Simulation summary

DFT-r2SCAN run on WMgCa2N4 (space group Pmn21) finished: polaron mass for electrons = 2.3 m_e
r2SCAN+rVV10 and r2SCAN run on LiC5H3O2N4·2H2O (space group P1) finished: polaron mass for electrons = 6.1 m_e
r2SCAN+rVV10 and r2SCAN run on ScPSe3S (space group P-1) finished: polaron mass for electrons = 1.2 m_e
DFT-r2SCAN run on Lu2W3O12 (space group C2/c) finished: polaron mass for electrons = 15 m_e
r2SCAN+rVV10 and r2SCAN run on TiHf3S8 (space group R-3m) finished: polaron mass for electrons = 1.1 m_e
DFT-r2SCAN run on wurtzite-derived TiZnN2 finished: polaron mass for electrons = 1.5 m_e
DFT-r2SCAN run on layered perovskite Ti2Ca3O7 finished: polaron mass for electrons = 2.4 m_e
DFT-r2SCAN run on Al3SrLiN4 (space group P-1) finished: polaron mass for electrons = 0.81 m_e
DFT-r2SCAN run on HoNiSb (space group F-43m) finished: polaron mass for electrons = 0.71 m_e
DFT-r2SCAN run on Cu3P11 (space group Cm) finished: polaron mass for electrons = 0.56 m_e
DFT-r2SCAN run on monoclinic ZrO2 finished: polaron mass for electrons = 4.5 m_e
r2SCAN+rVV10 and r2SCAN run on COS (space group R3m) finished: polaron mass for electrons = 3.2 m_e
r2SCAN+rVV10 and r2SCAN run on H14SiC4N2F6 (space group P-1) finished: polaron mass for electrons = 6.4 m_e
DFT-r2SCAN run on 1:2 ordered perovskite Nb2MgBa3O9 finished: polaron mass for electrons = 1.9 m_e
DFT-r2SCAN run on MoNb2O8 (space group P1) finished: polaron mass for electrons = 2.6 m_e
DFT-r2SCAN run on Rh2O3(II) finished: polaron mass for electrons = 1.4 m_e, effective mass of the hole polaron = 3.0 m_e
DFT-r2SCAN run on Al2CaSe2S2 (space group Cccm) finished: polaron mass for electrons = 1.4 m_e
DFT-r2SCAN run on hexagonal perovskite Nb4Ba5O15 finished: polaron mass for electrons = 4.2 m_e
DFT-r2SCAN run on Nb2ZnBa3O9 (space group P-3m1) finished: polaron mass for electrons = 2.3 m_e
DFT-r2SCAN run on Ba3ZnTiWO9 (space group P63mc) finished: polaron mass for electrons = 3.9 m_e
DFT-r2SCAN run on Li8TaNb7O24 (space group R3) finished: polaron mass for electrons = 8.4 m_e
DFT-r2SCAN run on NiTmSb (space group F-43m) finished: polaron mass for electrons = 0.70 m_e
DFT-r2SCAN run on double perovskite NbScCa2O6 finished: polaron mass for electrons = 2.0 m_e
DFT-r2SCAN run on WBi6O12 (space group R-3) finished: polaron mass for electrons = 1.7 m_e